Crystal & Space group & Case & Functional & Remark & Result \\
\hline
Ti$_3$CO & No. 15 & (100) slab & DFT-r2SCAN & - & γ$_{surf}$ 2.0 J/m^2 \\
MnSnI$_4$ & No. 12 & - & r2SCAN+U+rVV10 & - & maximum local magnetic moment 4.64 μ_B; spontaneous magnetization 0.00 T; FM stabilisation energy against the most favourable competing order -1 meV per magnetic atom \\
GaMoO$_4$ & No. 12 & - & r2SCAN+U+rVV10 & - & volume 10 A^3/atom \\
AgAuSe & No. 63 & - & DFT-r2SCAN & - & shear modulus of elasticity 11 GPa; elastic modulus 29 GPa \\
SrHfGeO5 & C2/c & F on O's site & the study of a defect in HSE06 (with r2SCAN's lattice and size correction) & - & defect acceptor ionization energy E$_A$ − E$_V$ calculated with HSE06 3.96 eV; HSE06 ionization energy of the deepest defect level, measured from the nearer band edge 1.54 eV; dopant donor level below the CBM (HSE06) 1.54 eV \\
Gd2Ru2O7 & Fd-3m & - & DFT-r2SCAN & - & theoretical smallest valence-to-conduction band separation at the same k-point 0.34 eV \\
Co$_{28}$Al & No. 217 & - & DFT-r2SCAN & - & E$_{form}$ 0.0 eV per atom \\
Fe$_5$Ga$_3$ & No. 65 & - & DFT-r2SCAN & - & formation energy of the most stable exchange antisite pair 0.42 eV \\
NaBiCl4 & P2/c & - & DFT-r2SCAN & - & E$_{form}$ -1.5 eV per atom \\
LuZrN2 & R-3m & (10-14) surface & DFT-r2SCAN & on (10−14), O next to Lu, H to Lu and N & E$_a$(H$_2$O* dissociation, r2SCAN) 0.06 eV; H$_2$O dissociation TS energy (r2SCAN) -0.66 eV \\
La$_2$B$_4$O$_9$ & No. 2 & - & an optimally tuned hybrid (PBE-based, with a spin-orbit correction) & - & excess of the minimum direct energy gap over E$_g$ as predicted by the optimally tuned hybrid 0.02 eV \\
TiRhGe & No. 62 & non-spin-polarized & DFT-r2SCAN & - & E$_{form}$ -0.8 eV per atom \\
Ca$_4$Bi$_2$O & No. 139 & point defect Be$_\text{i}$ & r2SCAN+rVV10, against HSE06's band edges & - & donor ionization energy 0.17 eV; deepest defect transition level, from the nearer of the VBM and CBM 0.17 eV \\
Ta$_4$W & No. 87 & - & DFT-r2SCAN & - & density 17.15 g/cm3; decomposition energy (negative if stable) 1 meV atom⁻¹; atomisation energy per atom 8.01 eV per atom; total DOS at the Fermi energy 1.01 per eV per atom \\
TaMnAl & No. 74 & - & DFT-r2SCAN & - & volume 15 A^3/atom \\
LaTa2O6 & C2/m & - & DFT-r2SCAN & - & theoretical energy gap 0.0 eV \\
Sc$_2$Zn$_2$Al & No. 65 & - & DFT-r2SCAN & - & net magnetization 0.0 Bohr magnetons per atom \\
BaIn$_4$ & No. 139 & - & DFT-r2SCAN & - & density 6.53 g/cm3; decomposition energy (negative if stable) -54 meV atom⁻¹; atomisation energy per atom 2.84 eV per atom; total DOS at the Fermi energy 0.19 per eV per atom \\
Cu$_2$ZnIn$_2$S$_5$ & No. 20 & - & DFT-r2SCAN & - & density 4.63 g/cm3; decomposition energy (negative if stable) 3 meV atom⁻¹; atomisation energy per atom 3.58 eV per atom \\
LaCdPO & R-3m & - & the study of doping limits (r2SCAN, against HSE06's band edges) & - & n-type doping limit below the conduction band minimum 0.62 eV; p-type dopability limit above the valence band edge -0.14 eV \\
Ba$_2$SrTeO$_6$ & No. 148 & - & G0W0 with spin-orbit coupling & - & theoretical energy gap 6.0 eV \\
Hg$_3$TeSe$_2$ & No. 9 & (33$\bar{1}$) slab & DFT-r2SCAN & - & γ$_{surf}$ 0.2 J/m^2 \\
GaSiS & No. 166 & - & DFT-HSE06 & - & theoretical energy gap 1.9 eV \\
Ca$_2$Bi$_2$O$_5$ & No. 2 & - & DD-RSH-CAM with spin-orbit coupling & - & theoretical energy by which the lowest direct gap exceeds the band gap with the DD-RSH-CAM functional 0.10 eV \\
Y$_2$Si$_3$ & No. 44 & - & DFT-r2SCAN & - & mean E$_{vac}$ for a set of vacancies 0.72 eV \\
Ag$_3$SbO$_4$ & No. 91 & - & DFT-HSE06 & - & theoretical smallest valence-to-conduction band separation at the same k-point 1.45 eV; bandgap calculated with spin–orbit coupling (SOC) 1.15 eV; density 7.48 g/cm3; decomposition energy (negative if stable) 20 meV atom⁻¹ \\
NiAuIn$_2$ & No. 164 & - & DFT-r2SCAN & - & volume 20 A^3/atom \\
PrAsO$_3$ & No. 14 & - & r2SCAN+rVV10 & - & density 6.21 g/cm3; decomposition energy (negative if stable) 55 meV atom⁻¹ \\
Fe$_2$(C$_2$O$_4$)(HPO$_4$)$_2$·2H$_2$O & No. 2 & - & r2SCAN+U+rVV10 & - & area-normalized exfoliation energy 32.2 meV/Å^2 \\
Li$_4$MgSi & No. 191 & - & DFT-r2SCAN & - & degree of elongation of the equilibrium particle shape 1; flatness of the equilibrium crystal habit 1.074; proportion of the equilibrium particle surface occupied by the dominant facet type 39 %; weighted surface energy γ̄ (Wulff shape) 0.71 J/m^2; E$_f$ of a 5 nm nanoparticle -0.107 eV per atom; Wadell sphericity of the Wulff polyhedron 0.95 \\
Y$_{15}$NiGe$_{16}$O$_{56}$ & No. 8 & - & DFT-r2SCAN & - & E$_{form}$ -2.8 eV per atom \\
Mg$_5$Se$_4$S & No. 36 & (170) slab & DFT-r2SCAN & - & γ$_{surf}$ 0.5 J/m^2 \\